Calculated properties

We ran PBEsol on MgZn$_{2}$SeTe$_{2}$ (P3m1) and found that its softest optical mode frequency at q = 0 (negative if unstable) is 32.57 1/cm. When spinel CdGa2O4 (Fd-3m) is calculated with LDA, the ⟨ε$_{∞}$⟩ is 4.546, the long-wavelength refractive index n$_{∞}$ averaged over polarisation directions is 2.132 and the n$_{e}$ − n$_{o}$ is 0.000. We ran GW (G₀W₀@HSE06) on Zn2SnS4 (I-42m) and found that its calculated band gap E$_{g}$ is 3.47 eV. When LiBiW2O8 (I-4) is calculated with SCAN (remark: doubtful: it includes the strain energy of another functional's geometry), the E$_{form}$ is -2.11 eV atom⁻¹. When PtAl7 (Fmmm) is calculated with HSE06, the electronic DOS in a window of about ±0.2 eV centered on the Fermi energy is 0.297 states/eV per atom. When BaCu3B2 (P6/mmm) is calculated with HSE06, the calculated band gap E$_{g}$ is 0.00 eV. When HfZrSi (hafnium zirconium silicide) (P4/nmm) is calculated with PET-OMat-S (machine-learned potential), the B$_{0}$ is 124 GPa. We ran LDA on zirconium ditelluride (R-3m) and found that its electronic DOS in a window of about ±0.2 eV centered on the Fermi energy is 0.308 states/eV per atom and its mean Fermi velocity ⟨v$_{F}$⟩ is 4.555 10⁵ m/s. We ran CHGNet 0.3.0 (machine-learned potential) on Ca2Co3Au (R-3m) (+2% biaxial strain in the (10-10) plane, other dimensions held) and found that its softest optical mode frequency at q = 0 (negative if unstable) is -119.3 1/cm. When InGa4AlSb6 (P3m1) (-4.5% uniaxial strain along [11-20], other dimensions held) is calculated with r2SCAN, the softest optical mode frequency at q = 0 (negative if unstable) is 26.84 1/cm. When ordered In$_{1.5}$Al$_{0.5}$PN (Cmm2) is calculated with HSE06, the electronic DOS in a window of about ±0.2 eV centered on the Fermi energy is 0.043 states/eV per atom. We ran MACE-MPA-0 (machine-learned potential) on HfMo$_{3}$C$_{2}$N$_{2}$ (P-3m1) and found that its B$_{0}$ is 314 GPa. We ran r2SCAN on Ni$_{2}$SnSb (nickel tin antimonide) (P-6m2) (ε$_{biax}$ = -1.2% in the (0001) plane) and found that its phonon-limited basal-plane resistivity at room temperature is 7.326 uOhm cm, its phonon contribution to the c-axis resistivity at room temperature is 14.80 uOhm cm, its electron-phonon coupling constant λ is 0.295 and its electron mean free path at room temperature is 12.37 nm. When BaSiSe$_{3}$ (C2/m) is calculated with PBEsol, the atomic volume is 27.7 Å³ per atom. We ran r2SCAN on CaInCrF$_{6}$ (calcium indium chromium fluoride) (P312) and found that its E$_{form}$ is -3.14 eV atom⁻¹. When WMoRuPt intermetallic (Pmmm) is calculated with PBEsol, the electronic DOS in a window of about ±0.2 eV centered on the Fermi energy is 0.570 states/eV per atom, the mean Fermi velocity ⟨v$_{F}$⟩ is 5.804 10⁵ m/s, the modulus of rigidity (Hill average) is 177.9 GPa, the E$_{Hill}$ is 450.6 GPa, the direction-averaged ω$_{p}$ is 6.419 eV and the ρ × λ (directional average) is 8.128 10⁻¹⁶ Ω m². When Mg$_{5}$PdIn intermetallic (P4/mmm) is calculated with SG4, the E$_{form}$ is -0.25 eV atom⁻¹. We ran r2SCAN on KNaZn$_{3}$O$_{4}$ (potassium sodium zinc oxide) (Cm) and found that its atomic volume is 13.4 Å³ per atom. When Sn2Si3C3 (Pm) is calculated with PET-OMat-S (machine-learned potential), the softest optical mode frequency at q = 0 (negative if unstable) is 66.74 1/cm. When ordered InP$_{0.8}$Sb$_{0.2}$ (Imm2) (ε$_{biax}$ = -1.2% in the (100) plane) is calculated with r2SCAN, the distance from indium to the furthest atom in its first coordination sphere is 2.780 angstrom and the out-of-plane strain normal to (100) is 0.843 %. We ran PET-MAD-S 1.6+D3(BJ) (machine-learned potential) on NaZn$_{2}$AlS$_{4}$ (sodium zinc aluminum sulfide) (I-42m) and found that its atomic volume is 20.7 Å³ per atom. We ran PET-OMAD-S (machine-learned potential) on Zr$_{3}$Pt$_{4}$As$_{4}$ (zirconium platinum arsenide) (I-42m) (remark: without LO-TO splitting) and found that its maximum zone-center phonon frequency (no LO-TO splitting) is 238 1/cm. We ran HISS on LiFeI$_{4}$ (lithium iron iodide) (I-4) (remark: not the ground state) and found that its Debye temperature from elastic wave velocities is 78.32 K. When CaPtSi3 (I4mm) is calculated with HSE06, the electronic DOS in a window of about ±0.2 eV centered on the Fermi energy is 0.246 states/eV per atom. We ran r2SCAN on Hg$_{2}$Mg$_{4}$SeTe$_{5}$ (P3m1) (-0.8% [11-20] uniaxial strain) and found that its unit-cell parameter a is 4.560 angstrom, its cell parameter along the c axis is 22.26 angstrom, its theoretical density is 5.065 g/cc, its average distance from each atom to its closest neighbor is 2.752 angstrom, its d$_{min}$(Te–first shell) is 2.780 angstrom and its distance from tellurium to the furthest atom in its first coordination sphere is 2.843 angstrom. When MgPdZn intermetallic (Amm2) is calculated with PBEsol, the atomic volume is 15.1 Å³ per atom. When ordered SrCdSi$_{0.25}$Ge$_{0.75}$ (I4mm) is calculated with PBEsol, the B$_{0}$ is 47 GPa. When Ti$_{3}$Cu$_{2}$NiGaAl$_{2}$ (Amm2) is calculated with PBEsol, the E$_{form}$ is -0.42 eV atom⁻¹. When SrCdH$_{2}$O$_{2}$F$_{2}$ (Pm) is calculated with r2SCAN+D3(BJ)-ATM (remark: doubtful), the orientationally averaged effective hole mass (harmonic average) is 2.832 mₑ. When GaBNAs (P-6m2) (at 0.5 GPa) is calculated with r2SCAN+D3(BJ), the unit-cell parameter a is 3.273 angstrom, the theoretical density is 4.458 g/cc, the average distance from each atom to its closest neighbor is 1.890 angstrom, the d$_{min}$(B–first shell) is 1.890 angstrom, the distance from boron to the furthest atom in its first coordination sphere is 1.890 angstrom and the ΔV/V$_{0}$ is -1.682 %. We ran r2SCAN on strontium hafnate (R-3) (ε$_{biax}$ = +1% in the (0001) plane) and found that its out-of-plane strain normal to (0001) is -0.867 %. When La$_{2}$ScAu intermetallic (P4mm) is calculated with HSE06 (remark: doubtful: it relaxed to a cell whose proportions differ from the given one's by over 8%), the softest optical mode frequency at q = 0 (negative if unstable) is 54.09 1/cm.